Q: What does PBE0-D3(BJ)//ωB97X-D3(BJ) give for gaseous CH2ClBr (name: bromochloromethane) (remark: not checked against measurements)?
A: The adiabatic electron affinity (the anion is in loosely held pieces) is 0.94 eV.

Q: What does B2GP-PLYP-D3(BJ)//ωB97X-D3(BJ) give for gaseous AlMe2(NEt2) (name: (diethylamido)dimethylaluminium) (remark: not checked against measurements; the ion is at best metastable)?
A: The adiabatic electron affinity is -0.27 eV and the anion vertical detachment energy is 0.41 eV.